formula; symmetry; system; theory; remark; result
CdHg4Se3Te2; Cm; neutral V(Te) (next to 2 Cd and 2 Hg), 30-atom cell, from the pure elements; BLYP; -; formation energy 1.64 eV
Ti4AuC2Sb; P-6m2; neutral Au(Sb), 32-atom cell, from the pure elements; HSE06; doubtful: it includes the strain energy of another functional's geometry; formation energy -0.65 eV
Ti3Ta2Ru4Co; P4mm; (110) surface, 6.4 Å film; HSE06; -; density of states within about 0.2 eV of the Fermi level 0.565 states/eV per atom
ordered Ge0.5Si0.5O2; P-42_1m; neutral O(i), 24-atom cell, from the pure elements; PBEsol; -; formation energy 4.07 eV
Pb2CdSnTe4 (110); P4mm; 15.8 Å film; PBEsol; -; density of states within about 0.2 eV of the Fermi level 0.107 states/eV per atom
Sc2TaNbGe2; -; slab model of the (001) surface, about 15 Å thick, with Hf for the outermost Sc; HISS; -; density of states within about 0.2 eV of the Fermi level 0.747 states/eV per atom
Sc4Al4SO11; P1; middle pair; RS-DDH; -; "calculated widest gap near the Fermi level 5.848 eV; calculated gap between filled and empty levels 5.848 eV"
Hf4TaNb3N8; Pm; Zr(Hf) (site 3 of 4), 1 in 8; SG4; doubtful: it includes the strain energy of another functional's geometry; substitution energy 0.07 eV